Calculated properties

3C-SiC, interstitial F (F_i) diffusion, 1- charge state by RPA+ on r²SCAN's orbitals (remark: At the lowest form or the saddle a carrier is only weakly bound, and spreads over much of the supercell; At the highest saddle the closed shell isn't the lowest electronic state; r2SCAN's gap at that k-point is only 0.24 eV in one structure, and the RPA is unsure at small gaps; this method missed its lab check) => energy barrier for migration in three dimensions 2.97 eV
GaSb, He migration by the interstitial mechanism, zinc-blende, charge 0 by r2SCAN meta-GGA => energy barrier for migration in three dimensions 0.58 eV